DFT results

| compound | symmetry | system | method | remark | result |
|---|---|---|---|---|---|
| ZrO$_{2}$ (amorphous) | - | reaction Zr-O + H2S → Zr-SH + H-O of one molecule with one Zr-O bond, a single bond of length 2.23 Å selected for low TS energy, target Zr bound to 6 O, departing O bound to 4 Zr at 96°, 100° and 121° from the bond | transition-state theory on r2SCAN+rVV10 | not checked against measurements; a learned potential made the glass; other bonds change too; the search is unsure in glasses with a metal; the attacked bond doesn't fully break; no tunnelling or back reaction | log₁₀ of the pseudo-first-order rate constant per bond in s⁻¹, in equilibrium with gas at 1 bar and 400 °C -3.5; log₁₀ of the pseudo-first-order rate constant per bond in s⁻¹, in equilibrium with gas at 1 bar and 900 °C 0.0 |
| Gd-doped polar orthorhombic Hf$_{0.75}$Zr$_{0.25}$O$_{2}$ (Pca2₁) with Gd on 12.5% of cation sites and charge-compensating vacancies on 3.12% of O sites | - | 0 GPa, one Hf$_{21}$Zr$_{7}$Gd$_{4}$O$_{62}$ quasirandom supercell, spatially uniform +P to −P switching, tetragonal pathway | PBEsol | not checked against measurements | barrier height for polarization switching 36.7 meV per formula unit; energy of the switched state relative to the initial state, with the dopant sites unchanged 34.1 meV per formula unit; switched charge density along c divided by two (P$_{s}$) 37.1 μC/cm² |
| SiCl$_{2}$ on Co/Si-terminated CoSi(100) in the presence of preadsorbed oxygen (10.2 × 10¹⁴ atoms/cm²) | - | surface cell area 1.17 nm² | optB88-vdW//rev-vdW-DF2 | the same calculation in rev-vdW-DF2 missed its lab check on clean surfaces; the surface itself rearranges; the layer rearranges into a lower form than its reference; may include a further rebuilding of the surface | binding energy to the surface (negative if bound) -2.28 eV; ΔE$_{ads}$ relative to the clean surface (positive = weaker adsorption) 0.01 eV |
| monolayer MoS2, with one top S in 16 missing | - | reaction AlMe3 → AlMe2* + Me* (dissociative adsorption), 1.40 nm² surface cell | r2SCAN+rVV10 | not checked against measurements | binding energy before reaction (negative if bound) -0.65 eV; energy of reaction from isolated reactants to product, at the best site identified 0.38 eV |
| near-interface oxygen vacancy in the a-Al$_{2}$O$_{3}$/ZnO(11$\bar{2}$0) stack | - | 2.3 Å into the ZnO from interface 1, total charge 0, reaction: the O vacancy + H2 → 2 H on its cations | HISS | one path at one site in one model; more than one step, with one saddle converged; not checked against measurements | E$_{a}$,fwd 0.28 eV; E$_{TS}$ − E$_{FS}$ 1.67 eV |
| Pt | Fm$\bar{3}$m, no. 225 | P diffusing interstitially, exposed to PH$_{3}$ and H$_{2}$ at 1 bar each, extrapolated from infinite dilution, ignoring compound formation | r2SCAN + harmonic transition-state theory | not checked against measurements; run without spin, though r2SCAN would give the crystal moments; the small cell strains the saddle, raising its energy | common logarithm of the permeability coefficient in atoms per metre per second at 100 °C 1.8; common logarithm of the permeability coefficient in atoms per metre per second at 400 °C 11.3 |
| Pd$_{2}$Si | P$\bar{6}$2m, no. 189 | Co diffusing by the vacancy mechanism, Pd-substitutional, in a pair with V_Pd, rich limits at Δμ$_{i}$ = 0 or zero vacancy formation energy, whichever is reached first, without other compounds | r2SCAN | this method missed its lab check; a lower path may be missing; diffusion in real samples may be far faster | activation energy of diffusion with equilibrium vacancies, Pd-rich 2.55 eV; activation energy of diffusion with equilibrium vacancies, Si-rich 1.51 eV |
| hydroxylated bixbyite Y$_{2}$O$_{3}$(111) surface with a bridging OH density of 3.1 nm⁻² | - | reaction O-H* + AlMe3 → O-AlMe2* + CH4 (first ligand exchange), 1.94 nm² surface cell | RPBE//r2SCAN+rVV10 | not checked against measurements | binding energy before reaction (negative if bound) -1.23 eV; reaction energy ΔE, separated reactants → separated products -1.29 eV; E(separated products, best site found) − E(separated reactants) -2.00 eV; energy change from separated reactants to products still adsorbed on the surface -1.18 eV; desorption energy of the gas-phase product -0.11 eV |